Computed values

crystal  symmetry  case  method  shortest bond length of C at the dislocation core in the -1 charge state [Å]  Löwdin atomic charge of C at the dislocation core (defect charge state -1) [e]  distance from the dislocation core center to the most stable site, q = -1 [Å]  excess Voronoi volume, in the undecorated dislocation core, of the lowest-energy site for defect charge -1 [%]
GaSb  F-43m  C_Sb at the Ga core of the 30° Shockley partial dislocation, Burgers vector 1/6⟨112⟩, line along ⟨110⟩, glide plane (111), core structure: glide set, with its core atoms paired along the line, one defect per 17.3 Å of line  DFT-r2SCAN  2.04  -0.72  6.7  -2.5